{"formula": "bare Cu(111)", "case": "reaction HfCl4 → HfCl3* + Cl* at a full inhibitor layer of CF3COOH (bound by CF3COOH → C2O2F3* + ½ H2; 6.1 per nm²), less one molecule per cell,, 1.48 nm² cell, gas at 10 Pa", "xc": "transition-state theory on rev-vdW-DF2//r2SCAN+rVV10", "remark": "not checked against measurements; from a constrained structure, not a true saddle; the inhibitors move aside, over an unknown barrier; the top may be a constrained point on the way into the layer; with estimated vibrations", "kB T² d ln k/dT for the reaction from the adsorbed state at 250 °C [eV]": 0.57, "log10(k/s⁻¹) from the adsorbed state at 250 °C": 8.5, "log10 of the back-reaction rate constant in s⁻¹ at 250 °C": 3.1, "log10 of the gross forward rate per site in s⁻¹ at 250 °C, not corrected for the reverse reaction": -0.3}
{"formula": "amorphous In-Ga-Zn-O (In:Ga:Zn = 1:3:6)", "case": "O atom (neighbours Zn at 1.86 Å (which has 4 O), Zn at 1.89 Å (3 O), Zn at 1.90 Å (4 O); 2.72 Å from the defect) at an O vacancy holding one H (charge 0; as H on metal; the missing O was bonded to 4 Zn; nearest metals Zn at 2.0 Å, Zn at 2.0 Å, Zn at 2.0 Å, Zn at 2.2 Å and Zn at 3.2 Å)", "xc": "r2SCAN", "remark": "a learned potential made the glass; it may ionize in a larger cell; this form is never the stable one in HSE06", "Ns↑ − Ns↓ in the atom's PAW sphere [electrons]": 0.004, "p-orbital spin population in the atom's PAW sphere [electrons]": 0.045}
{"formula": "gas-phase dissociation Mg(OEt)2 → Mg(OEt) + OEt", "xc": "PBE0-D3(BJ)//ωB97X-D3(BJ)", "remark": "not checked against measurements; a structure keeps a stray imaginary mode", "bond cleavage energy at 0 K [eV]": 3.71}
{"formula": "bare Ir(111)", "case": "HfCl4 adsorbed, 1.02 nm² cell, gas at 10 Pa", "xc": "transition-state theory on r2SCAN+rVV10", "log₁₀ of the equilibrium fractional surface coverage of the undissociated molecule at 250 °C, reactions excluded": 0.0}
{"formula": "gas-phase dissociative ionization e⁻ + SnMe(OH) → Sn(OH)⁺ + CH3 + 2 e⁻", "xc": "r2SCAN-D4//ωB97X-D3(BJ)", "remark": "not checked against measurements", "thermochemical threshold at 0 K [eV]": 9.07}
{"formula": "Si–N bond scission in aqueous Si(CH3)(OH)2-NHSiH3, a molecular model of SiCN, by H2O with the aid of H3PO4", "case": "3 further explicit waters, etchant at 1 mol/L, associative path", "xc": "ωB97M-V/SMD//B3LYP-D4", "remark": "this method missed its lab check; ωB97M-V's Si-N barriers are far below those from measured etch rates", "largest free energy barrier at 25 °C measured from the reactants or any preceding minimum [kJ/mol]": 44.4, "log10 of the Eyring rate constant per bond (s⁻¹) at 25 °C and 1 M etchant": 5.0, "log10 k_Eyring (second order, per bond, k in L mol⁻¹ s⁻¹, dilute limit, 25 °C)": 5.0}
{"formula": "second transition state for cleavage of the Zr–O bond in the ZrO2 cluster model ZrF3-OZr(OH)3 by HF2⁻ in water", "case": "3 further explicit waters, etchant at 1 mol/L, a path on which the metal first binds the new group; at this point: Zr-F forms and H transfer", "xc": "B3LYP-D4/C-PCM", "zirconium–oxygen separation along the bond to the leaving group [angstrom]": 1.966, "absolute value of the imaginary frequency [cm-1]": 57, "length of the partially formed Zr-F bond [angstrom]": 3.236, "bond angle between the attacking and departing groups [degrees]": 68}
{"formula": "gaseous GaCl(NEt2)", "case": "name: chloro(diethylamido)gallium", "xc": "PBE0-D3(BJ)//ωB97X-D3(BJ)", "remark": "not checked against measurements", "IE_v [eV]": 8.14, "vertical first electron affinity [eV]": 1.52, "EA_adiab [eV]": 2.25, "anion vertical electron detachment energy (VEDE) [eV]": 2.81}
{"formula": "loss of one H atom from adsorbed CH2CHCO to the Ru(0001) surface, leaving CHCHCO* and H*", "xc": "harmonic transition-state theory on RPBE//rev-vdW-DF2", "log10 of the forward rate constant in s⁻¹ at 200 °C": 11.5, "log10 of the forward rate constant in s⁻¹ at 300 °C": 11.8, "log10 of the forward rate constant in s⁻¹ at 400 °C": 12.0, "base-10 logarithm of the per-site reverse rate constant in s⁻¹ at 300 °C and unit coverages": 8.2}
{"formula": "Si(111), with one H on each top Si atom", "case": "N atom (in N2, which has no bond to the surface; bonded to N; one of 2 alike) of reacted N2O (split into N2 (with no bond to the surface) and O (on Si)), coverage 0.87 per nm²", "xc": "HSE06 ΔSCF on r2SCAN+rVV10 geometries", "remark": "other products may be lower; less sure, as electrons probably drifted into a level that the hole pulls down; a charge-transfer final state, so the main line may lie higher", "N 1s core-electron binding energy (CEBE) from the adsorbate-free substrate's vacuum level on a scale anchored to one measured line [eV]": 406.68}
{"formula": "the aqueous conversion of [RuO(H2O)5]²⁺ (octahedral, triplet) to [Ru(OH)2(H2O)4]²⁺ (octahedral, singlet)", "case": "balanced by liquid water", "xc": "ωB97M-V/SMD//B3LYP-D4 with no outer waters", "remark": "not checked against measurements", "standard Gibbs free energy change at 25 °C [kJ/mol]": 20.2}
{"formula": "alpha-quartz SiO2", "sg": "P3221", "case": "Cr on Si's site, charge 0, spin 1, about C2 symmetry, nucleus: O with 2 Si at 1.61 to 1.62 Å, 3.53 Å from the atom with the most spin, mean of 2 alike", "xc": "PBEsol on HSE06 geometries", "¹⁷O isotropic hyperfine coupling constant [MHz]": -0.82, "¹⁷O axial hyperfine parameter b with A∥ = a + 2b [MHz]": -0.30, "quadrupolar coupling constant χ of oxygen-17 [MHz]": -5.16, "net spin within the atom's Voronoi cell [electrons]": 0.001}